Computed values

Task: estimate the r2SCAN result for HfV3O8 (Immm).
Answer: cell volume per atom 10 Å³ per atom